According to HSE06 on r2SCAN geometries, a Ga atom (bonded to 4 O; to 5 O without the defect; 2.11 Å from the defect) at an O vacancy holding one H (charge +1; as H on metal; the missing O was bonded to 1 In and 2 Ga; nearest metals Ga at 1.9 Å, Ga at 2.1 Å, In at 2.3 Å, Zn at 2.8 Å and Zn at 3.1 Å) in am-InGaZnO4 (remark: such values missed their lab check; a learned potential made the glass; includes a lasting rearrangement of the glass) has a ⁷¹Ga quadrupolar coupling constant C_Q of 20.6 MHz.